DFT results

Within r2SCAN meta-GGA, the (101) surface of YPd2GeSi (I4mm) (ending in Y over Pd) is found to have a work function of 2.6 eV. The (100) face of Heusler Ni2MnSb (terminated by a half layer of Ni over MnSb) was studied in r2SCAN meta-GGA, where its work function equals 4.3 eV. The (001) face of orthorhombic VCr2C2 (Cmcm) (terminated by VC over Cr) was studied in r2SCAN meta-GGA, where its work function equals 3.5 eV. The (100) face of NP-LaPtSn (terminated by La over Sn) was studied in r2SCAN meta-GGA, where its work function equals 2.4 eV. Within r2SCAN meta-GGA, the (001) face of orthorhombic La2Mg4PtAg (Amm2) (terminated by La over 2 Mg and Ag) is found to have a work function of 2.7 eV. Within r2SCAN meta-GGA, the (210) face of orthorhombic NbFeP (Pnma) (terminated by P over Nb) is found to have a work function of 4.3 eV. The (10-11) face of CaCu5-type ThFe5 (terminated by a half layer of Fe over Fe and Fe) was studied in r2SCAN meta-GGA, where its work function equals 3.8 eV. Within r2SCAN meta-GGA, the (103) face of tetragonal BaMn2Sn2 (I4/mmm) (terminated by Mn over Sn) is found to have a work function of 3.8 eV.